Simulation summary

Crystal; Symmetry; Functional; Remark; Mixing energy relative to La2NiZnC and La2NiZnB in the P4/mmm structure [meV atom⁻¹]
tetragonal La4Ni2Zn2BC; I4/mmm, #139; SCAN+rVV10; doubtful: the cell and its end members may not have kept one structure; -11.16